DFT results

With transition-state theory on rev-vdW-DF2//r²SCAN+rVV10, we obtain for the etch step (*O)3Si(NH2) + HCl(g) → (*O)2SiCl(NH2) + *OH (HCl breaking the Si-O back bond) on α-cristobalite SiO₂(101) surface with 4.9 single silanols/nm² (1.63 nm² cell) (remark: r2SCAN+rVV10 missed its lab check on barriers; a higher saddle may lie on the way; a proton is already shared or passed in the adsorbed state) a log₁₀[k(25 °C)/s⁻¹] for reaction from the adsorbed complex of -19.1, a log₁₀[k(250 °C)/s⁻¹] for reaction from the adsorbed complex of -5.4 and a log₁₀[k(600 °C)/s⁻¹] for reaction from the adsorbed complex of 2.0. With transition-state theory on HSE06-D3(BJ)//r²SCAN+rVV10, we obtain for the reaction Ga(C2H5)2* → GaH(C2H5)* + C2H4(g) (β-hydride elimination; the group's β H atom goes to the Ga atom that bore the alkyl) at the two atoms of one dimer (Ge-Ga(C2H5)2 and Ge-H) on otherwise H-covered Ge(001)-2×1 (2.56 nm² cell) (remark: not checked against measurements; the products lie above the transition state) a log10 of k in 1/s for the activated step at a temperature of 300 °C of 0.5, a log10 of k in 1/s for the activated step at a temperature of 400 °C of 2.4 and a log10 of k in 1/s for the activated step at a temperature of 500 °C of 3.7. With transition-state theory on r²SCAN+rVV10, we obtain for the reaction GeCl3* → GeCl2* + Cl* (decomposition of an adsorbed fragment; the group's Cl moves to a surface Si atom that is two bonds from its site, and its Ge atom bonds to a surface Si atom that is two bonds from its site) at the two atoms of one dimer (Si-GeCl3 and Si-Cl) on otherwise clean Si(001)-2×1 (2.36 nm² cell) (remark: this method missed its lab check on barriers; may be too high, as neighbouring dimers tilt alike at a saddle; the path was followed in a higher electronic state; the surface rearranged as it relaxed) a log10(k/s⁻¹) from the start of the reaction path at 400 °C of 10.4, a log10(k/s⁻¹) from the start of the reaction path at 600 °C of 11.1, a log10(k/s⁻¹) from the start of the reaction path at 800 °C of 11.4 and a log10(k/s⁻¹) from the start of the reaction path at 1000 °C of 11.7. With transition-state theory on HSE06-D3(BJ)//r²SCAN+rVV10, we obtain for the etch step (*N)2(*NH)SiH + HF(g) + HF(g) → (*N)(*NH)SiHF + *NH + HF(g) (HF breaking the Si-N back bond (to *N), with a second HF as the proton's relay) on Si-H/NH-terminated β-Si₃N₄(0001) at 6.0 and 6.0 nm⁻² respectively (1.50 nm² cell) (remark: r2SCAN+rVV10 missed its lab check on barriers; the products lie above the transition state) a log₁₀[k(25 °C)/s⁻¹] for reaction from the adsorbed complex of -4.0, a log₁₀[k(250 °C)/s⁻¹] for reaction from the adsorbed complex of 2.9 and a log₁₀[k(600 °C)/s⁻¹] for reaction from the adsorbed complex of 6.6.